Calculated properties

| Crystal | Space group | Theory | Result |
|---|---|---|---|
| NdZnSbO | P4/nmm | r2SCAN | E_form -1.9 eV per atom |
| LaYPd4 intermetallic | Cmcm | r2SCAN | mean atomic volume 20 A^3/atom |